DFT results

*CH2CCH → *CH2 + *CHC on the Si-terminated (111) facet of NiSi2
functional: optB88-vdW//rev-vdW-DF2
remark: the same calculation in rev-vdW-DF2 missed its lab check
transition-state energy relative to the adsorbed reactant: 2.10 eV

dissociation of adsorbed CH3N(CH)CHCH(O)N(CH3)CH3 into adsorbed CH3N(C)CHCH(O)N(CH3)CH3 and H on Co(0001)
functional: RPBE//rev-vdW-DF2
transition-state energy relative to the adsorbed reactant: 0.48 eV

the reaction CNH* → NH* + C* on Si-terminated IrSi(011) (axes b < a < c)
functional: rev-vdW-DF2
remark: this method missed its lab check
transition-state energy relative to the adsorbed reactant: 2.27 eV

the reaction CH3N(C)CH* → CH3NCH* + C* on Rh(111)
functional: r2SCAN+rVV10//rev-vdW-DF2
remark: the same calculation in rev-vdW-DF2 missed its lab check; the slab's lower magnetic state isn't used
transition-state energy relative to the adsorbed reactant: 0.73 eV

cleavage of chlorine from surface-bound MoCl5, with MoCl4 and Cl both staying adsorbed, on Mo5Si3(110) terminated by silicon
functional: RPBE//rev-vdW-DF2
remark: it probably has a faster way to split
transition-state energy relative to the adsorbed reactant: 0.08 eV
saddle-point energy with respect to the gaseous reactant: -1.86 eV

loss of one H atom from adsorbed CoH(PF2)(PF3)2 to the Al/Co-terminated CoAl(110) surface, leaving Co(PF2)(PF3)2* and H*
functional: RPBE//rev-vdW-DF2
remark: the program warned about an electronic state
transition-state energy relative to the adsorbed reactant: 0.10 eV

dissociation of adsorbed CH3NCH2O into adsorbed CH3NCH2 and O on Cu(111)
functional: optB88-vdW//rev-vdW-DF2
remark: the same calculation in rev-vdW-DF2 missed its lab check
transition-state energy relative to the adsorbed reactant: 0.60 eV

cleavage of hydrogen from surface-bound CCHC, with CCC and H both staying adsorbed, on Al3Ta(110) terminated by aluminum
functional: rev-vdW-DF2
remark: this method missed its lab check
transition-state energy relative to the adsorbed reactant: 1.34 eV

reaction Ru(Me-amd)2(CO)2* → Ru(CH3NC(CH3)NCH2)(Me-amd)(CO)2* + H* on Ru(0001), Me-amd: N,N'-dimethylacetamidinate
functional: RPBE//rev-vdW-DF2
transition-state energy relative to the adsorbed reactant: 0.65 eV
saddle-point energy with respect to the gaseous reactant: 0.48 eV

the reaction BBB* → B2* + B* on Si-terminated TaSi2(10-12)
functional: rev-vdW-DF2
remark: this method missed its lab check; the surface itself rearranges; the saddle has no imaginary mode on a rigid slab
transition-state energy relative to the adsorbed reactant: 0.39 eV

dissociation step *CH2C(O)CHC(CH2)O → *CH2C(CH)O + *CH2CO on the (111) facet of Ni
functional: r2SCAN+rVV10//rev-vdW-DF2
remark: the same calculation in rev-vdW-DF2 missed its lab check
transition-state energy relative to the adsorbed reactant: 1.24 eV

hydrogen transfer from adsorbed Ta(NH)I2 to the N-terminated ε-TaN(10-11) surface to form adsorbed TaNI2
functional: rev-vdW-DF2
remark: this method missed its lab check
transition-state energy relative to the adsorbed reactant: 1.02 eV

loss of one H atom from adsorbed CH2C to the Si/Ti-terminated Ti5Si3(0001) surface, leaving CHC* and H*
functional: rev-vdW-DF2
remark: this method missed its lab check; the program warned about an electronic state
transition-state energy relative to the adsorbed reactant: 0.31 eV

dissociation step *BH2OH → *BH2 + *OH on the (110) facet of W
functional: optB88-vdW//rev-vdW-DF2
remark: the same calculation in rev-vdW-DF2 missed its lab check
transition-state energy relative to the adsorbed reactant: 0.63 eV
saddle-point energy with respect to the gaseous reactant: -1.55 eV

bond scission in adsorbed CHCHCHC yielding CCHCHC* + H* on the Si/Ti-terminated (131) plane of the C54 polymorph of TiSi2 (Miller indices for a < b < c)
functional: RPBE//rev-vdW-DF2
transition-state energy relative to the adsorbed reactant: 1.09 eV

reaction N2H4* → 2 NH2* on Ir(111) precovered with 1.2 (MeCp) per nm², 1.61 nm² cell
functional: RPBE//rev-vdW-DF2
transition-state energy relative to the adsorbed reactant: 0.45 eV
E_TS − E(separately adsorbed products): 1.31 eV

H2* → 2 H* on C6H6-precovered Mo(110) (2.3 C6H6/nm²), 1.75 nm² cell
functional: optB88-vdW//rev-vdW-DF2
remark: the same calculation in rev-vdW-DF2 missed its lab check on clean surfaces' barriers
transition-state energy relative to the adsorbed reactant: 0.05 eV
E_TS − E(separately adsorbed products): 0.97 eV
saddle-point energy with respect to the gaseous reactant: -0.33 eV

the reaction SiHCl2* → SiCl2* + H* on Ni-terminated δ-Ni2Si(100) (axes b < a < c)
functional: optB88-vdW//rev-vdW-DF2
remark: the same calculation in rev-vdW-DF2 missed its lab check
transition-state energy relative to the adsorbed reactant: 0.27 eV

surface reaction MoO(NH)(OH)(ads) → MoO(OH)N(ads) + H(ads) on the Mo/N-terminated (001) plane of β-Mo2N
functional: rev-vdW-DF2
remark: this method missed its lab check
transition-state energy relative to the adsorbed reactant: 0.91 eV

loss of one H atom from adsorbed CH3CHCH2 to the Al/Ni-terminated NiAl(110) surface, leaving CH3CHCH* and H*
functional: optB88-vdW//rev-vdW-DF2
remark: the same calculation in rev-vdW-DF2 missed its lab check
transition-state energy relative to the adsorbed reactant: 0.89 eV
saddle-point energy with respect to the gaseous reactant: 0.51 eV

loss of one H atom from adsorbed CH3NH2 to the Al/Sc-terminated Al3Sc(111) surface, leaving CH2NH2* and H*
functional: rev-vdW-DF2
remark: this method missed its lab check
transition-state energy relative to the adsorbed reactant: 1.38 eV
saddle-point energy with respect to the gaseous reactant: 0.22 eV

H atom transfer from adsorbed AlH2 to the Al-terminated θ-CuAl2(001) surface, leaving AlH*
functional: RPBE//rev-vdW-DF2
remark: the saddle is mainly another motion than the bond's breaking
transition-state energy relative to the adsorbed reactant: 0.47 eV

the reaction SiHN(CH3)2* → N(CH3)2* + SiH* on Si-terminated hexagonal MoSi2(10-11)
functional: r2SCAN+rVV10//rev-vdW-DF2
remark: the same calculation in rev-vdW-DF2 missed its lab check
transition-state energy relative to the adsorbed reactant: 0.58 eV

the reaction Ir(CH2CHCH)(CO)3* → Ir(CO)3* + CH2CHCH* on Al/Ir-terminated IrAl(110)
functional: RPBE//rev-vdW-DF2
transition-state energy relative to the adsorbed reactant: 0.40 eV

reaction OH* → H* + O* on Co/Si-terminated CoSi(100) precovered with 15.4 Si per nm², 1.17 nm² cell
functional: optB88-vdW//rev-vdW-DF2
remark: the same calculation in rev-vdW-DF2 missed its lab check on clean surfaces' barriers; the surface itself rearranges; the barrier may be too high, as the path starts above the reactants' lowest state
transition-state energy relative to the adsorbed reactant: 1.22 eV

*Al(C2H5)Cl2 → *AlCl2 + *C2H5 on the Al-terminated (100) facet of RuAl
functional: rev-vdW-DF2
remark: this method missed its lab check
transition-state energy relative to the adsorbed reactant: 0.98 eV
saddle-point energy with respect to the gaseous reactant: -1.29 eV

cleavage of a bond to H in SiH2N(C(CH3)(NCH3))(CH3)* forming SiHN(C(CH3)(NCH3))(CH3)* and H* on NiSi(111) terminated by a mixed Ni/Si layer
functional: RPBE//rev-vdW-DF2
remark: the barrier may be too low, as DFT didn't follow the whole path
transition-state energy relative to the adsorbed reactant: 0.50 eV

cleavage of hydrogen from surface-bound CH3CH(CH3)NCCH2, with CH3C(CH3)NCCH2 and H both staying adsorbed, on CoSi2(111) terminated by silicon
functional: RPBE//rev-vdW-DF2
transition-state energy relative to the adsorbed reactant: 1.37 eV
saddle-point energy with respect to the gaseous reactant: 0.19 eV

surface reaction Al(C2H5)F* → Al(C2H5)* + F* on the Al-terminated γ-TiAl(110) surface
functional: r2SCAN+rVV10//rev-vdW-DF2
remark: the same calculation in rev-vdW-DF2 missed its lab check; the slab's lower magnetic state isn't used
transition-state energy relative to the adsorbed reactant: 0.52 eV

reaction Ti(HN(CH3)2)(N(CH3)2)N* → Ti(N(CH3)2)N* + HN(CH3)2* on N/Ti-terminated TiN(100)
functional: RPBE//rev-vdW-DF2
transition-state energy relative to the adsorbed reactant: 1.05 eV

reaction Ti(N(CH3)2)Cl2* → Ti(N(CH3)2)Cl* + Cl* on Al-terminated Al3Ti(110)
functional: r2SCAN+rVV10//rev-vdW-DF2
remark: the same calculation in rev-vdW-DF2 missed its lab check; may include the slab's own magnetism
transition-state energy relative to the adsorbed reactant: 0.31 eV

elementary step SiI2N(CH3)2* → SiIN(CH3)2* + I* on the Si-terminated (210) surface of TiSi (cell with b < c < a)
functional: optB88-vdW//rev-vdW-DF2
remark: the same calculation in rev-vdW-DF2 missed its lab check
transition-state energy relative to the adsorbed reactant: 0.06 eV